Relaxed structures from a DFT study of the aqueous cleavage of the Si-O bond of Si(OSiH3)3-OSiH3 (a cluster model of SiO2) by H3PO4 with H3O⁺; 3 further explicit waters, its parts already together

They can include metastable forms and fragments. Learned potentials proposed many of the starting structures.

The reactants' complex (24 H, 12 O, 1 P and 5 Si atoms, charge +1, singlet), relaxed in B3LYP-D4 in a continuum of water:
42
pbc="F F F"
Si -3.211 -2.169 2.931
O -2.093 -1.846 1.755
Si -1.138 -0.864 0.915
O -1.177 0.657 1.47
Si -2.046 2.078 1.391
O -1.576 -0.877 -0.653
Si -2.434 -1.919 -1.646
O 0.404 -1.389 1.044
Si 1.197 -2.463 2.062
O 3.065 1.396 1.166
P 2.569 1.282 -0.304
O 1.239 2.107 -0.351
O 3.634 1.732 -1.246
O 2.204 -0.215 -0.648
O 3.448 1.296 -3.714
O 1.305 0.99 2.989
O 1.226 0.2 -4.005
O -0.448 1.262 -2.131
H -3.486 -0.929 3.693
H -2.655 -3.21 3.821
H -4.446 -2.656 2.277
H -2.363 2.378 -0.022
H -3.292 1.917 2.173
H -1.192 3.13 1.979
H -2.344 -1.355 -3.008
H -1.817 -3.262 -1.584
H -3.839 -1.974 -1.186
H 0.685 -2.289 3.438
H 0.944 -3.84 1.587
H 2.633 -2.13 1.975
H 2.363 1.248 1.902
H 0.573 1.837 -1.067
H 1.24 1.729 3.615
H 3.472 2.146 -4.189
H 2.494 0.855 -3.869
H 3.54 1.498 -2.693
H 1.522 -0.639 -0.069
H 0.431 0.941 2.556
H 0.853 0.318 -4.893
H 0.568 0.592 -3.377
H -1.125 1.894 -2.419
H -0.928 0.544 -1.667

The products' complex (24 H, 12 O, 1 P and 5 Si atoms, charge +1, singlet), relaxed in B3LYP-D4 in a continuum of water:
42
pbc="F F F"
Si 1.226 -2.354 -2.509
O 0.554 -1.199 -1.532
Si -0.774 -0.611 -0.85
O -2.072 -1.487 -1.22
Si -3.401 -2.24 -0.576
O -0.986 0.938 -1.283
Si -0.833 1.891 -2.647
O 3.32 0.375 0.132
Si 3.241 1.07 -1.371
O -0.591 -0.429 3.24
P 0.344 -0.534 2.003
O 1.27 0.632 1.82
O 1.085 -1.877 2.183
O -0.641 -0.658 0.784
O -1.939 2.505 0.928
O 3.302 -2.184 1.025
O 0.353 3.012 1.647
O -2.891 0.66 2.732
H 2.481 -2.813 -1.877
H 1.503 -1.755 -3.833
H 0.276 -3.482 -2.646
H -4.391 -2.396 -1.662
H -3.956 -1.402 0.515
H -3.002 -3.562 -0.045
H -0.357 3.217 -2.203
H 0.127 1.259 -3.576
H -2.165 2.006 -3.28
H 1.982 1.838 -1.5
H 4.397 1.981 -1.551
H 3.305 0.014 -2.408
H -1.498 0.002 3.086
H 2.57 0.54 0.763
H 1.998 -2.013 1.687
H -1.777 1.964 0.129
H -2.342 1.883 1.584
H 0.368 3.456 2.513
H 3.253 -2.849 0.319
H 3.442 -1.317 0.567
H 0.772 2.085 1.76
H -0.688 2.828 1.359
H -3.476 0.015 2.298
H -3.39 0.992 3.497

An intermediate (24 H, 12 O, 1 P and 5 Si atoms, charge +1, singlet), relaxed in B3LYP-D4 in a continuum of water:
42
pbc="F F F"
Si -2.28 2.549 -1.404
O -1.306 1.628 -0.436
Si -0.043 0.487 -0.894
O -0.827 -0.784 -0.193
Si -2.214 -1.633 -0.402
O -0.259 0.761 -2.504
Si 0.291 0.106 -3.915
O 1.099 1.321 -0.051
Si 2.741 1.463 -0.089
O 1.768 -2.254 0.684
P 1.705 -2.112 -0.802
O 3.106 -2.434 -1.485
O 0.685 -3.217 -1.323
O 1.362 -0.752 -1.384
O 0.843 -1.032 2.655
O -1.776 -0.911 3.041
O 0.909 1.613 3.079
O -1.519 1.565 2.071
H -1.495 3.516 -2.208
H -3.104 1.711 -2.306
H -3.178 3.298 -0.491
H -2.287 -2.189 -1.774
H -3.396 -0.765 -0.174
H -2.224 -2.733 0.591
H -0.492 0.746 -4.999
H 1.729 0.397 -4.122
H 0.062 -1.358 -3.955
H 3.224 1.704 -1.468
H 3.418 0.276 0.48
H 3.066 2.638 0.758
H -1.467 1.61 1.023
H 3.508 -3.277 -1.211
H 0.492 -3.177 -2.277
H 1.037 -0.053 2.69
H -0.156 -1.117 2.734
H 1.197 -1.485 1.779
H -1.939 -0.85 3.998
H -2.372 -1.61 2.726
H 0.919 1.741 4.042
H 1.529 2.274 2.727
H -0.59 1.705 2.44
H -1.766 0.635 2.35

An intermediate (24 H, 12 O, 1 P and 5 Si atoms, charge +1, singlet), relaxed in B3LYP-D4 in a continuum of water:
42
pbc="F F F"
Si 1.244 2.24 -1.686
O 0.918 0.925 -0.726
Si -0.486 0.372 -0.029
O -1.372 1.35 0.953
Si -1.408 1.803 2.539
O -0.771 -1.236 -0.148
Si -1.933 -2.384 -0.302
O -1.47 0.791 -1.43
Si -2.862 1.695 -1.468
O 1.829 -2.263 1.411
P 1.005 -1.27 2.27
O 1.787 -0.884 3.55
O -0.197 -2.168 2.745
O 0.602 -0.023 1.525
O -0.828 -0.499 -3.528
O 0.891 -2.221 -3.02
O 2.72 1.472 3.745
O 2.438 -1.36 -0.916
H 0.434 3.398 -1.242
H 2.686 2.533 -1.528
H 0.952 1.936 -3.106
H -0.176 2.538 2.912
H -1.577 0.627 3.425
H -2.577 2.7 2.688
H -2.658 -2.222 -1.586
H -1.268 -3.707 -0.274
H -2.902 -2.282 0.815
H -3.908 1.113 -0.595
H -3.329 1.651 -2.875
H -2.612 3.104 -1.087
H 2.121 -1.938 0.484
H 2.178 0.072 3.599
H -0.793 -1.752 3.394
H -0.425 0.129 -4.155
H -1.094 0.035 -2.68
H -0.093 -1.236 -3.283
H 0.492 -3.076 -2.793
H 1.467 -1.975 -2.254
H 2.037 2.109 3.476
H 3.462 1.628 3.137
H 2.09 -0.438 -0.87
H 3.391 -1.286 -1.089

An intermediate (24 H, 12 O, 1 P and 5 Si atoms, charge +1, singlet), relaxed in B3LYP-D4 in a continuum of water:
42
pbc="F F F"
Si -1.976 2.881 -0.438
O -1.016 1.647 -0.974
Si -0.067 0.464 -0.344
O 1.538 0.792 -0.1
Si 2.343 2.078 0.579
O -0.492 -1.094 -0.157
Si -1.323 -2.427 -0.631
O 0.331 0.084 -2.193
Si -0.094 1.072 -3.498
O -0.859 1.324 3.748
P -0.543 0.198 2.674
O 0.725 -0.523 3.006
O -1.761 -0.762 2.781
O -0.542 0.919 1.312
O 1.814 -2.502 2.007
O 2.898 -1.636 -0.133
O -3.973 -0.191 1.61
O 1.644 -2.071 -2.546
H -2.413 3.619 -1.644
H -3.164 2.348 0.268
H -1.222 3.783 0.46
H 2.287 2.01 2.056
H 1.724 3.34 0.112
H 3.746 1.985 0.122
H -1.5 -2.44 -2.102
H -2.656 -2.43 0.018
H -0.556 -3.617 -0.197
H -1.556 1.078 -3.695
H 0.438 2.434 -3.294
H 0.569 0.435 -4.659
H -0.186 2.023 3.823
H 2.269 -2.204 1.131
H 0.876 -0.772 -2.382
H 1.161 -3.192 1.79
H -3.956 0.704 1.231
H 1.301 -1.664 2.414
H 2.566 -0.709 -0.157
H 3.866 -1.578 -0.081
H -4.081 -0.782 0.847
H -2.629 -0.499 2.307
H 2.234 -2.048 -3.316
H 2.232 -2.08 -1.756

An intermediate (24 H, 12 O, 1 P and 5 Si atoms, charge +1, singlet), relaxed in B3LYP-D4 in a continuum of water:
42
pbc="F F F"
Si 2.006 2.15 0.282
O 0.697 1.426 -0.413
Si -0.533 0.424 -0.029
O -1.881 0.978 0.718
Si -2.516 1.063 2.242
O -0.497 -1.149 -0.515
Si -0.836 -2.05 -1.866
O -1.36 0.935 -1.655
Si -2.965 1.459 -1.815
O -0.089 -2.474 2.026
P 0.909 -1.256 2.131
O 2.249 -1.576 1.459
O 1.238 -1.097 3.623
O 0.236 -0.01 1.568
O 0.281 1.407 -3.479
O 2.571 0.04 -2.818
O 2.53 -1.986 -0.963
O -0.598 -0.571 5.278
H 1.604 2.866 1.516
H 3.053 1.154 0.603
H 2.534 3.117 -0.707
H -2.623 -0.29 2.834
H -3.864 1.656 2.1
H -1.676 1.924 3.106
H -0.012 -1.614 -3.012
H -0.526 -3.453 -1.514
H -2.272 -1.929 -2.209
H -3.864 0.418 -1.286
H -3.148 1.614 -3.275
H -3.163 2.757 -1.14
H -0.567 -2.495 1.174
H 2.34 -1.717 0.404
H 0.464 -0.871 4.28
H 1.117 0.923 -3.26
H -0.686 1.14 -2.444
H -0.017 1.044 -4.328
H 2.852 -0.43 -3.621
H 3.289 0.673 -2.647
H 3.372 -2.447 -1.103
H 2.547 -1.205 -1.572
H -0.746 0.386 5.346
H -1.448 -0.936 4.982
